formula; system; functional; remark; result
Si-O scission by H3PO4 (aqueous, HSQ cluster model SiH(OSiH3)2-OSiH3); 3 further explicit waters, etchant at 1 mol/L, associative path; PBE0-D3(BJ)/SMD//B3LYP-D4; this method missed its lab check; "Gibbs energy barrier at 25 °C (largest rise from the reactants or any minimum reached first) 73.9 kJ/mol; log10 of the Eyring rate per bond in s⁻¹ (25 °C, 1 mol/L of etchant) -0.2"
CrBr2⁻ + O dissociation channel of electron attachment to an isolated CrOBr2 molecule; -; PBE0-D3(BJ)//ωB97X-D3(BJ); not checked against measurements; thermochemical threshold energy at 0 K 1.65 eV